DFT results

| Crystal | Case | Method | Remark | Result |
|---|---|---|---|---|
| otherwise H-covered 4H-SiC(0001) | reaction SiH2(g) → SiH2* (addition to dangling bonds; the Si atom bridges the two sites) at two neighbouring top atoms (bare Si and bare Si), 0.98 nm² cell | r²SCAN+rVV10 | a structure isn't fully relaxed; its electronic state is in doubt | difference in zero-point energy between the product and the separated reactants (product minus reactants) 0.18 eV |
| bare Si(100), with buckled dimers (p(2×2)) | etch step Br2(g) → 2 Br (each on 1 Si) (Br2 breaking its Br-Br bond), 1.18 nm² cell | r²SCAN+rVV10 | - | ΔE_ZPE for forming the product from the separated reactants 0.05 eV |
| hydroxylated wz-ZnO(0001) with 5.6 bridging OH per nm² | reaction O-H* + Hf(NEtMe)4 → O-Hf(NEtMe)3* + HNEtMe (first ligand exchange), 1.08 nm² slab cell | r²SCAN+rVV10 | other bonds change too; the polar slab has an unscreened field | zero-point energy correction to the reaction energy from the separated reactants to the separated products 0.10 eV |
| bare MgO(100) | etch step SF4(g) → F (on 1 Mg) + SF3 (on 2 Mg and 1 O) (SF4 breaking its S-F bond), 1.41 nm² cell | r²SCAN+rVV10 | - | ΔE_ZPE for forming the product from the separated reactants 0.02 eV |
| unpassivated Ru(0001) surface | reaction WCl4* → WCl3* + Cl* (further dissociation; following WCl5 → WCl4* + Cl*; the grafted W is bonded to four Ru of the surface), 1.01 nm² slab cell | r²SCAN+rVV10 | - | zero-point energy correction to the reaction energy 0.00 eV |
| α-cristobalite SiO2(101) with 4.9 single silanols per nm² | reaction Ta-O-H* + Hf(NMe2)4 → Ta-O-Hf(NMe2)3* + HNMe2 (next cycle's ligand exchange; following O-H* + TaCl5 → O-TaCl4* + HCl and then O-TaCl4* + H2O → O-TaCl3(OH)* + HCl and then O-TaCl3(OH)* + H2O → O-TaCl2(OH)2* + HCl and then O-TaCl2(OH)2* + H2O → O-TaCl(OH)3* + HCl and then O-TaCl(OH)3* + H2O → O-Ta(OH)4* + HCl; the grafted Ta is bonded to one O and one OH of the surface), 1.63 nm² cell | r²SCAN+rVV10 | - | zero-point energy correction to the reaction energy from the separated reactants to the separated products 0.05 eV |
| unpassivated Mo(110) surface | reaction TaCl5 → TaCl4* + Cl* (dissociative adsorption), 1.12 nm² slab cell | r²SCAN+rVV10 | other bonds change too | difference in zero-point energy between the product and the separated reactants (product minus reactants) 0.01 eV |
| AlN(0001), with three F for every four top Al atoms | etch step *AlF2 + HF(g) → *AlF2-F + H (on 1 N) (HF splitting its H-F bond), periodic slab with a lateral area of 1.00 nm² | r²SCAN+rVV10 | other bonds change too; the polar slab has an unscreened field; the product isn't quite the equation's | ΔE_ZPE for forming the product from the separated reactants 0.15 eV |